Measurements on unstrained SrTiO3 (Pm-3m) find a static permittivity of 300 (microwave). We ran r2SCAN meta-GGA on rhombohedral SrTiO$_{3}$ in R-3 ((10-10) biaxial strain, ε = +1.5%) and found that its static dielectric constant is 17.5.

We ran r2SCAN meta-GGA on orthorhombic Cd$_{2}$Zn$_{3}$S$_{2}$Se$_{3}$ in Imm2 and found that its static dielectric constant is 9.6.

When Ba2Ca4Se5S in C2 is calculated with r2SCAN meta-GGA, the static dielectric constant is 15.3.

We ran DFT (PBEsol) on tetragonal Cs$_{2}$Li$_{4}$Br$_{5}$Cl in I-42m and found that its static dielectric constant is 6.0.

We ran DFT (PBEsol) on YSF in Pnma (-3% biaxial strain in the (001) plane) and found that its static dielectric constant is 11.6.

We ran r2SCAN meta-GGA on InVO4 in Cmcm (-0.8% uniaxial strain along [100]) and found that its static dielectric constant is 8.8.

When tetragonal Al$_{2}$S$_{2}$Te in I4$_{1}$md is calculated with DFT (PBEsol), the static dielectric constant is 8.5.

When rhombohedral CdCN$_{2}$ in R-3m is calculated with r2SCAN+D3(BJ)-ATM, the static dielectric constant is 10.8.

When MgZnY4O8 in F-43m is calculated with DFT (PBEsol), the static dielectric constant is 15.5.

We ran DFT (PBEsol) on monoclinic SrInClBr$_{2}$ in P2$_{1}$/m and found that its static dielectric constant is 12.0.

When monoclinic NaLi$_{2}$TaSSe$_{3}$ in Cm is calculated with r2SCAN meta-GGA, the static dielectric constant is 3.8.

We ran DFT (PBEsol) on monoclinic Rb$_{2}$CdThSe$_{4}$ in P2/m and found that its static dielectric constant is 16.5.

When orthorhombic Mg$_{2}$Zn$_{3}$S$_{2}$Te$_{3}$ in Imm2 is calculated with DFT (PBEsol) (remark: doubtful), the static dielectric constant is 10.0.

When monoclinic Be$_{4}$Si$_{3}$CN$_{8}$ in C2 (-2.4% axial strain in the [001] direction) is calculated with r2SCAN meta-GGA, the static dielectric constant is 8.5.

We ran r2SCAN meta-GGA on monoclinic Ba$_{2}$Bi$_{2}$O$_{2}$Te$_{3}$ in C2/m and found that its static dielectric constant is 41.1.

When tetragonal CsRbLi$_{2}$S$_{2}$ in P4mm is calculated with DFT (PBEsol), the static dielectric constant is 8.9.